Calculated properties

Formula & Space group & Method & Remark & Result \\
\hline
orthorhombic SnTaO$_{3}$N & Amm2 & r2SCAN & - & volume 12.0 Å³/atom \\
monoclinic CsRb$_{2}$TlNd$_{4}$Te$_{8}$ & C2/m & r²SCAN+rVV10 & 4f moments left out & net magnetic moment 0.00 μB/atom \\
tetragonal YGeTe$_{4}$ & P4/nmm & optB86b-vdW & - & volume 29.1 Å³/atom \\
orthorhombic CoNi$_{2}$Si$_{6}$ & Immm & r2SCAN & - & density 5.01 g/cm³; energy above competing phases -16 meV/atom; cohesive energy 5.09 eV/atom; states at Fermi level 0.12 per eV per atom \\